{"compound": "Ta2AlC MAX phase", "system": "(10-11) surface orientation, [-12-10] transport direction, no grain boundaries, purely diffuse surface scattering", "method": "r2SCAN + a Boltzmann size-effect model", "remark": "not checked against measurements; its bulk resistivity comes from a calculation that missed its lab check", "electrical resistivity as a 5 nm thin film at 295 K [μΩ cm]": 17.9, "electrical resistivity as a 10 nm thin film at 295 K [μΩ cm]": 14.2, "electrical resistivity as a 20 nm thin film at 295 K [μΩ cm]": 12.0}
{"compound": "HfMo2", "space_group": "Fd-3m", "system": "(110) top surface, current in that plane and perpendicular to [1-10], single crystal with fully diffuse surfaces", "method": "r2SCAN + a Boltzmann size-effect model", "remark": "not checked against measurements; its bulk resistivity comes from a calculation that missed its lab check", "electrical resistivity as a 5 nm thin film at 295 K [μΩ cm]": 25.4, "electrical resistivity as a 10 nm thin film at 295 K [μΩ cm]": 18.8, "electrical resistivity as a 20 nm thin film at 295 K [μΩ cm]": 15.2}
{"compound": "dizirconium silicide", "space_group": "I4/mcm", "system": "(100) surface orientation, [001] transport direction, no grain boundaries, purely diffuse surface scattering", "method": "r2SCAN + a Boltzmann size-effect model", "remark": "not checked against measurements; its bulk resistivity comes from a calculation that missed its lab check", "electrical resistivity as a 5 nm thin film at 295 K [μΩ cm]": 18.2, "electrical resistivity as a 10 nm thin film at 295 K [μΩ cm]": 14.9, "electrical resistivity as a 20 nm thin film at 295 K [μΩ cm]": 13.3}
{"compound": "Heusler LuCu2In", "space_group": "Fm-3m", "system": "monocrystalline with (110) top facet, current flow in the plane of that facet and normal to [1-10], zero surface specularity", "method": "r2SCAN + a Boltzmann size-effect model", "remark": "not checked against measurements; its bulk resistivity comes from a calculation that missed its lab check", "electrical resistivity as a 5 nm thin film at 295 K [μΩ cm]": 22.1, "electrical resistivity as a 10 nm thin film at 295 K [μΩ cm]": 18.3, "electrical resistivity as a 20 nm thin film at 295 K [μΩ cm]": 16.2}
{"compound": "2H Cu3Al martensite", "system": "(100) top surface, in-plane current perpendicular to [001], single crystal, fully diffuse surfaces, setting with a < b", "method": "r2SCAN + a Boltzmann size-effect model", "remark": "not checked against measurements; its bulk resistivity comes from a calculation that missed its lab check", "electrical resistivity as a 5 nm thin film at 295 K [μΩ cm]": 14.9, "electrical resistivity as a 10 nm thin film at 295 K [μΩ cm]": 10.3, "electrical resistivity as a 20 nm thin film at 295 K [μΩ cm]": 7.82}
{"compound": "CrB-type ZrAl", "space_group": "Cmcm", "system": "averaged over orientations, single crystal with fully diffuse surfaces", "method": "r2SCAN + spin-orbit coupling + a Boltzmann size-effect model", "remark": "not checked against measurements; its bulk resistivity comes from a calculation that missed its lab check", "electrical resistivity as a 5 nm thin film at 295 K [μΩ cm]": 54.6, "electrical resistivity as a 10 nm thin film at 295 K [μΩ cm]": 45.3, "electrical resistivity as a 20 nm thin film at 295 K [μΩ cm]": 40.7, "electrical resistivity as a 50 nm thin film at 295 K [μΩ cm]": 38.1}
{"compound": "Pt2CuIn", "space_group": "P4/mmm", "system": "single-crystalline, specularity parameter p = 0, average over crystal orientations", "method": "RPBE + a Boltzmann size-effect model", "remark": "not checked against measurements; its bulk resistivity comes from a calculation that missed its lab check", "electrical resistivity as a 5 nm thin film at 295 K [μΩ cm]": 24.9, "electrical resistivity as a 10 nm thin film at 295 K [μΩ cm]": 17.7, "electrical resistivity as a 20 nm thin film at 295 K [μΩ cm]": 13.6, "electrical resistivity as a 50 nm thin film at 295 K [μΩ cm]": 11.0}
{"compound": "B32 LiZn", "system": "single-crystalline, specularity parameter p = 0, average over crystal orientations", "method": "RPBE + a Boltzmann size-effect model", "remark": "not checked against measurements; its bulk resistivity comes from a calculation that missed its lab check", "electrical resistivity as a 5 nm thin film at 295 K [μΩ cm]": 17.3, "electrical resistivity as a 10 nm thin film at 295 K [μΩ cm]": 13.1, "electrical resistivity as a 20 nm thin film at 295 K [μΩ cm]": 10.9, "electrical resistivity as a 50 nm thin film at 295 K [μΩ cm]": 9.62}
{"compound": "Li2AuIn", "space_group": "F-43m", "system": "monocrystalline with (001) top facet, current flow in the plane of that facet and normal to [110], zero surface specularity", "method": "r2SCAN + a Boltzmann size-effect model", "remark": "not checked against measurements; its bulk resistivity comes from a calculation that missed its lab check", "electrical resistivity as a 5 nm thin film at 295 K [μΩ cm]": 19.0, "electrical resistivity as a 10 nm thin film at 295 K [μΩ cm]": 14.1, "electrical resistivity as a 20 nm thin film at 295 K [μΩ cm]": 11.4}
{"compound": "SrAg5", "space_group": "P6/mmm", "system": "single-crystalline, specularity parameter p = 0, average over crystal orientations", "method": "RPBE + a Boltzmann size-effect model", "remark": "not checked against measurements; its bulk resistivity comes from a calculation that missed its lab check", "electrical resistivity as a 5 nm thin film at 295 K [μΩ cm]": 22.3, "electrical resistivity as a 10 nm thin film at 295 K [μΩ cm]": 16.0, "electrical resistivity as a 20 nm thin film at 295 K [μΩ cm]": 12.6, "electrical resistivity as a 50 nm thin film at 295 K [μΩ cm]": 10.5}
{"compound": "Y2Rh3Ge", "space_group": "R-3m", "system": "(10-11) surface orientation, [01-1-1] transport direction, no grain boundaries, purely diffuse surface scattering", "method": "r2SCAN + a Boltzmann size-effect model", "remark": "not checked against measurements; its bulk resistivity comes from a calculation that missed its lab check", "electrical resistivity as a 5 nm thin film at 295 K [μΩ cm]": 38.8, "electrical resistivity as a 10 nm thin film at 295 K [μΩ cm]": 32.2, "electrical resistivity as a 20 nm thin film at 295 K [μΩ cm]": 28.8}
{"compound": "MgCu2", "space_group": "Fd-3m", "system": "(110) top surface, current along [1-10], single crystal with fully diffuse surfaces", "method": "r2SCAN + a Boltzmann size-effect model", "remark": "not checked against measurements; its bulk resistivity comes from a calculation that missed its lab check", "electrical resistivity as a 5 nm thin film at 295 K [μΩ cm]": 11.8, "electrical resistivity as a 10 nm thin film at 295 K [μΩ cm]": 8.31, "electrical resistivity as a 20 nm thin film at 295 K [μΩ cm]": 6.40}